Computed values

Crystal; Symmetry; System; Theory; Remark; IP [eV]
(101̄0) MgZn₅Se₄Te₂ surface; P31m; 18.5 Å thick; DFT-PBEsol; -; 5.51
(112̄0) ordered Mg₀.₂Cd₀.₆Zn₀.₂Te surface; R3m; 4.5 Å thick; DFT-PBEsol; -; 5.50
(001) ullmannite-type IrSbSe surface; P2₁3; 9.3 Å thick; HSE12; -; 5.36
(100) HgTl₄S₂ surface; P1̄; 11.6 Å thick; DFT-PBEsol; -; 4.43
Cu2ZnSiS3Te; Cm; (010) surface, 11.3 Å film; WC; -; 5.48
Hf2SnS5Se; -; neutral Hf vacancy (next to 6 S) in a sheet, 27-atom cell; DFT (r2SCAN); doubtful; 6.46
CrTe₂I; C2/m; sheet, 1-layer; HSE06+D3(BJ); -; 5.65
(010) InAl₂AsSb₂ surface; Imm2; 12.9 Å thick; DFT (r2SCAN); -; 5.14
(112̄0) ordered Cd₀.₅Hg₀.₅O surface; R3̄m; 3.5 Å thick; DFT (LDA); -; 5.86
(100) MgBiS₂Br surface; C2/m; 12.6 Å thick; DFT (r2SCAN); -; 5.50
(101̄0) RbLi₂SbBr₆ surface; R3̄; 7.9 Å thick; hybrid DFT (HSE06); -; 6.84
(112̄0) ordered In₀.₂Al₀.₈As₀.₈Sb₀.₂ surface; R3m; 8.3 Å thick; DFT (r2SCAN); -; 5.37